Calculated properties

We ran HSEsol on triclinic SnScCsS4 (space group #2) and found that its formation energy is -1.38 eV/atom.

When SbAs (space group P63mc) is calculated with HSE06, the formation energy is 0.03 eV/atom.

When CaSn2O5 (space group Cmcm) is calculated with r2SCAN, the formation energy is -2.17 eV/atom.

When tetragonal SnGeS4 (space group #121) is calculated with r2SCAN+rVV10, the formation energy is -0.39 eV/atom.

We ran r2SCAN on SrLaNiH5 (space group P21/c) and found that its formation energy is -0.55 eV/atom.

When rhombohedral HfMgH4 (space group #166) is calculated with r2SCAN, the formation energy is -0.40 eV/atom.

We ran r2SCAN on orthorhombic La2LiSbS5 (space group #62) and found that its formation energy is -1.66 eV/atom.

When orthorhombic ZrSc3N4 (space group #65) is calculated with r2SCAN, the formation energy is -2.15 eV/atom.

When K2NaAgAl4S8 (space group P21/c) is calculated with r2SCAN+rVV10, the formation energy is -1.32 eV/atom.

When Ba4BiGaSb2O12 (space group P4/m) is calculated with r2SCAN+rVV10, the formation energy is -2.38 eV/atom.

We ran r2SCAN+U on monoclinic Na4CaFe3P4O16 (space group #10) and found that its formation energy is -2.46 eV/atom.

When Be2Al (space group Fd-3m) is calculated with r2SCAN, the formation energy is 0.07 eV/atom.

We ran HSE06 on rhombohedral ZnMoAs2 (space group #160) and found that its formation energy is -0.13 eV/atom.

When Li4NiGa2 (space group R-3m) is calculated with r2SCAN, the formation energy is -0.27 eV/atom.

We ran r2SCAN on orthorhombic Ir2Ca2Ge (space group #71) and found that its formation energy is -0.64 eV/atom.

We ran r2SCAN+rVV10 on orthorhombic BiCdSrCs2As (space group #26) and found that its formation energy is -0.72 eV/atom.

When tetragonal InCd3Ag3 (space group #107) is calculated with r2SCAN, the formation energy is -0.03 eV/atom.

We ran r2SCAN on Zr3C2N (space group P-3m1) and found that its formation energy is -1.37 eV/atom.

When tetragonal MnReTaB2 (space group #127) is calculated with r2SCAN, the formation energy is -0.53 eV/atom.

When CaThF6 (space group P321) is calculated with r2SCAN+U, the formation energy is -4.33 eV/atom.

We ran r2SCAN+rVV10 on tetragonal Pb5VNb2Te2 (space group #123) and found that its formation energy is -0.14 eV/atom.

When triclinic In6SnO14H7 (space group #1) is calculated with r2SCAN, the formation energy is -1.53 eV/atom.

When cubic V4AlSe8 (space group #216) is calculated with r2SCAN, the formation energy is -0.99 eV/atom.

We ran HSEsol on orthorhombic SnHf2BaS6 (space group #31) and found that its formation energy is -1.64 eV/atom.